At the PET-MAD-S 1.6+D3(BJ) (machine-learned potential) level, a sheet of Sn4HfSSe9 (Cm) (thickness of 2 layers) shows a cleavage energy Ecl of 0.3 J m-2.
According to PBEsol, a neutral lanthanum vacancy (VLa) (next to 4 La and 12 Ni) in AuNi8La3 (Cm) (calculated in a cell of 36 atoms) has a DOS near EF (about ±0.4 eV) of 0.866 states/eV per atom.
At the r2SCAN+SOC level, Mo3W2Ta4 (P-3m1) shows a DOS near EF (about ±0.4 eV) of 0.613 states/eV per atom.
At the PBEsol+DMFT level, the (100) surface of Fe2NiGa (I4/mmm) (5.2 Å film) shows a max. long-lived d moment (PM state) of 2.417 μB and a maximum short-time (τ = 0) d-shell moment of 2.651 μB.
At the HSE06 level, germanium replacing thallium (GeTl) in TlLi3 (Fm-3m) (1 in every 8 substituted) shows a DOS near EF (about ±0.4 eV) of 0.329 states/eV per atom.
At the rev-vdW-DF2 level, a neutral native tungsten interstitial (W_i) in Sn3WS5Se3 (Cm) (calculated in a cell of 24 atoms) shows a DOS near EF (about ±0.4 eV) of 0.315 states/eV per atom.
At the LDA level, RhIr3 (Pm-3m) (remark: doubtful) shows an avg. Fermi velocity vF of 5.676 10⁵ m/s.
At the LDA level, Sr4P2ClBr (P2/m) shows a Debye temperature from elastic constants of 269.1 K.